Fe2OS in P3m1, No. 156
functional: PBEsol
remark: not the ground state; doubtful
electronic density of states near the Fermi level (within about 0.2 eV): 0.626 states/eV per atom
average Fermi velocity: 2.391 10⁵ m/s
DOS spin polarization near E_F: 30.20 %
maximum atom-resolved spin moment: 1.751 μB